First-principles data

ScGaO₂ (space group R3m, no. 160) | DFT-r2SCAN | net magnetic moment μ: 0.00 Bohr magnetons per atom
Bi₄PoTe₄Se (space group Pm, no. 6) | rev-vdW-DF2 | net magnetic moment μ: 0.00 Bohr magnetons per atom
HfMo₂O₅ (space group Cc, no. 9) | DFT-r2SCAN | net magnetic moment μ: 0.00 Bohr magnetons per atom
Zr₂Ge₃ (space group I4̄m2, no. 119) | DFT-r2SCAN | net magnetic moment μ: 0.00 Bohr magnetons per atom
CaCdTe₂ (space group P4̄2₁m, no. 113) | DFT-r2SCAN | net magnetic moment μ: 0.00 Bohr magnetons per atom
Mn22CuB6 (space group Fm-3m) | DFT-r2SCAN | net magnetic moment μ: 0.15 Bohr magnetons per atom
InGa2AlO6 (space group C2/c) | DFT-r2SCAN | net magnetic moment μ: 0.00 Bohr magnetons per atom
ZnGaAlO₄ (space group Imma, no. 74) | DFT-r2SCAN | net magnetic moment μ: 0.00 Bohr magnetons per atom